Calculated properties

Calculations on the (100) surface of Hf4RuRh3 (I4/mmm, No. 139) (9.0 Å thick film) with r2SCAN yield a specific surface energy of 1.7 J/m2. Calculations on a neutral O self-interstitial in Ba3SbO6 (R-3, No. 148) (30-atom supercell, referenced to the pure elements) with r2SCAN yield an energy of formation of -0.1 eV. With PET-OMat-S (machine-learned potential), we obtain for a Ta atom occupying a Hf lattice site in CrHfAs2 (P-3m1, No. 164) (1-in-8 replacement) a substitution energy E_sub of 1.3 eV. With HSE06, we obtain for Y substituting for Mg in Mg2C3 (Pnnm) (1 in 16) (remark: doubtful: it includes the strain energy of another functional's geometry) a substitution energy E_sub of 0.1 eV. With LDA, we obtain for a Sn atom occupying a Cr lattice site (site 1 of 2) in chrome carbide (Cmcm, No. 63) (1-in-18 replacement) a density of states within about 0.4 eV of the Fermi energy of 0.773 states/eV per atom. With PBEsol+U, we obtain for SrFe2O6 (P-31m, No. 162) a maximum spin magnetic moment on a single atom of 2.989 μ_B. With PBEsol, we obtain for MnFePt2Ni8 (C2/m, No. 12) a ΔH_mix relative to MnPtNi4 (Cmmm) and FePtNi4 (Cmmm) of -0.316 meV/atom, a νH of 0.297, a vL (polycrystal) of 5.609 km/s, a transverse acoustic velocity vT in polycrystalline form of 3.015 km/s and an elastic Debye temperature θD of 444.1 K. Calculations on Li4Ge2S5O (Cm, No. 8) with r2SCAN yield a mean atomic volume of 18 Å3/atom. With HISS, we obtain for neutral La on the Zn site (site 1 of 3) in La2Ag3Zn4In (P-4m2, No. 115) (30 atoms per supercell) a density of states within about 0.4 eV of the Fermi energy of 0.533 states/eV per atom. With HSE06, we obtain for a Sr atom occupying a Ba lattice site (8-fold site) in tribarium silicate (I4/mcm, No. 140) (1-in-12 replacement) (remark: doubtful: it includes the strain energy of another functional's geometry) a substitution energy E_sub of -0.1 eV. With HSE06, we obtain for the (110) surface of RbKNaSb (F-43m, No. 216) (14.4 Å thick film) a calculated VBM–CBM gap of 0.8 eV. With HSE06, we obtain for La3IrO7 (Cmcm, No. 63) a maximum spin magnetic moment on a single atom of 1.030 μ_B. Calculations on a Hg atom occupying a Zn lattice site in zinc molybdate (P2/c, No. 13) (1-in-4 replacement) with r2SCAN yield a substitution energy E_sub of 3.1 eV. With HSE06, we obtain for a Ta atom occupying a Sc lattice site in ScHfIr2 (P4/mmm, No. 123) (1-in-8 replacement) (remark: doubtful) a density of states within about 0.4 eV of the Fermi energy of 0.413 states/eV per atom. With PBEsol, we obtain for the (11-20) surface of Li3NdBi2 (P-3m1) (4.7 Å film) a specific surface energy of 0.6 J/m2. With PBEsol, we obtain for La6Au3CdCu11Sn9 (C222) a density of states within about 0.4 eV of the Fermi energy of 0.443 states/eV per atom. With MACE-MPA-0 (machine-learned potential), we obtain for Ti6V2FePt3N3 (C2/m, No. 12) a transverse acoustic velocity vT in polycrystalline form of 2.973 km/s and an elastic Debye temperature θD of 422.4 K. With SCAN+rVV10, we obtain for a Hg atom occupying a Tl lattice site (site 1 of 2) in RbTl2InBr4 (P2/m, No. 10) (1-in-8 replacement) (remark: doubtful: it includes the strain energy of another functional's geometry) a substitution energy E_sub of 1.5 eV. With DD-PBE0, we obtain for neutral Hg on the Zn site (site 1 of 4) in MgHgZn4S6 (P3m1, No. 156) (36 atoms per supercell) a calculated largest gap near EF of 2.061 eV and a calculated E_gap (HOMO-LUMO) of 2.061 eV. Calculations on ZnHgSSe (Cc, No. 9) with r2SCAN yield a CBM effective mass of 0.08 m0. Calculations on a (001)-oriented film of Ba3Sr (parent-cubic {110} orientation, with a thickness of about 14 Å) with MS-PBEl yield a workfunction of 2.4 eV. Calculations on a Bi atom occupying a S lattice site (site 2 of 10) in AgZn3InS5 (P1, No. 1) (1-in-20 replacement) with HSE06 yield a lattice parameter a of 6.535 Å, a lattice parameter b of 6.814 Å, a lattice constant c of 10.57 Å, an average distance from the impurity site to the 4 nearest atoms of 2.684 Å and a relative change in volume per atom of 2.324 %. Calculations on Sc4IrNi2 (R-3m, No. 166) with LDA yield a density of states within about 0.2 eV of the Fermi energy of 0.531 states/eV per atom. Experimentally, MnGeN2 (Pna21) has an ordered moment of 3.5 μB (for Mn, 298 K). With LDA, we obtain for MnGeN2 (Pna21) a maximum spin magnetic moment on a single atom of 4.425 μ_B. With HSE06, we obtain for a neutral vacant Ti site (site 4 of 4) in Ti7CN6 (C2/m, No. 12) (42-atom supercell, referenced to the pure elements) (remark: doubtful: it includes the strain energy of another functional's geometry) an energy of formation of 2.9 eV. With HSE06, we obtain for the (010) surface of Ag2SiSeTe2 (Cmc21, No. 36) (11.1 Å thick film) a VBM depth below vacuum of 5.6 eV. Calculations on a neutral vacant Ge site in Zr3CuAl3Ge2 (P-62m, No. 189) (27 atoms per supercell) with r2SCAN+SOC yield a density of states within about 0.4 eV of the Fermi energy of 0.497 states/eV per atom. Calculations on the (100) surface of Ag2Sn (I4/mmm, No. 139) (3.6 Å thick film) with r2SCAN+SOC yield a calculated VBM–CBM gap of 0.0 eV. With LDA, we obtain for the (010) surface of BaSr2FeO5 (Immm, No. 71) (11.7 Å thick film) a calculated VBM–CBM gap of 0.0 eV. Calculations on a Zn atom occupying a Mg lattice site in Mg3Y3Cu2Ga (P-62m, No. 189) (1-in-9 replacement) with r2SCAN yield a lattice parameter a of 7.601 Å, a lattice constant c of 3.862 Å, an average distance from the impurity site to the 12 nearest atoms of 3.098 Å and a relative change in volume per atom of -1.617 %. With optB88-vdW, we obtain for a Sn atom occupying an Au lattice site in Nb3Au2 (I4/mmm, No. 139) (1-in-10 replacement) (remark: doubtful: it includes the strain energy of another functional's geometry) a substitution energy E_sub of 0.9 eV. Calculations on a K atom occupying a Rb lattice site (8-fold site) in Rb3MgH5 (I4/mcm, No. 140) (1-in-12 replacement) with PBEsol+D3 yield a calculated largest gap near EF of 2.877 eV and a calculated E_gap (HOMO-LUMO) of 2.877 eV.